| formula | case | theory | ¹³C isotropic hyperfine parameter a_iso [MHz] | b(¹³C) (where A∥ = a + 2b) [MHz] | Voronoi spin population of the atom [electrons] | s-orbital spin population in the atom's PAW sphere [electrons] | p-orbital spin population in the atom's PAW sphere [electrons] |
|---|---|---|---|---|---|---|---|
| 4H-SiC | C vacancy defect next to a vanadium-for-Si substitution, 4H polytype, charge +2, spin 1/2, on the hexagonal site of C and the quasi-cubic site of Si, about Cs symmetry, nucleus: C with 3 Si at 1.88 to 1.90 Å and 1 V at 1.93 Å, 1.93 Å from the atom with the most spin, mean of 2 alike | HSE | -20.9 | -2.55 | -0.046 | -0.004 | -0.033 |